{"compound": "wurtzite CdSe", "space_group": "P63mc, no. 186", "system": "wavelength: 248", "method": "HSE06 with independent particles", "HSE06 absorption coefficient at 248 nm [per μm]": 62.44, "HSE06 high-frequency dielectric constant in the independent-particle approximation": 5.71, "observed": "electronic permittivity 6.1 (wurtzite, directional average)"}